Simulation summary

compound	space group	method	Bader partial charge averaged over Y sites [e]	Bader partial charge averaged over Rh sites [e]	Bader partial charge averaged over Pt sites [e]
Y2RhPt9	P4/mmm	DFT (r2SCAN)	1.80	0.33	-0.44